compound	space group	functional	shifted branch-point energy relative to the conduction band minimum [eV]
Hg₄InGa₇O₁₆ (mercury indium gallium oxide)	#26	derived from HSE06 and from an estimate of the branch point (r²SCAN+rVV10)	0.06
PbHg₄CdZn₃Sn₃O₁₆	#3	derived from HSE06 and from an estimate of the branch point (r²SCAN)	1.280